Computed values

HSE06 on r2SCAN geometries run on indium zinc oxide (amorphous, 1 In per 1 Zn), In atom (neighbours O at 2.01, 2.08, 2.27 and 2.28 Å; H at 1.87 Å; nearest metal Zn at 2.99 Å; 1.87 Å from the defect) at an O vacancy holding one H (charge +1; as H on metal; the missing O was bonded to 4 In; nearest metals In at 2.1 Å, In at 2.2 Å, In at 2.2 Å, In at 2.4 Å and Zn at 3.5 Å) (remark: such values missed their lab check, which had only other elements; a learned potential made the glass; the sign means little, as η is near 1) finished: ¹¹⁵In nuclear quadrupole coupling constant (C_Q) = -254 MHz, quadrupolar asymmetry parameter η_Q = 0.90
HSE06 on r2SCAN geometries run on amorphous InGaZnO4 of low density (5.24 g/cm³), In atom (bonded to 5 O; 3.61 Å from the defect) at interstitial H (charge +1; as a hydroxyl; nearest metals Ga at 2.5 Å, Zn at 2.5 Å, Zn at 2.9 Å, In at 3.1 Å and In at 3.4 Å) (remark: such values missed their lab check, which had only other elements; a learned potential made the glass) finished: ¹¹⁵In nuclear quadrupole coupling constant (C_Q) = -232 MHz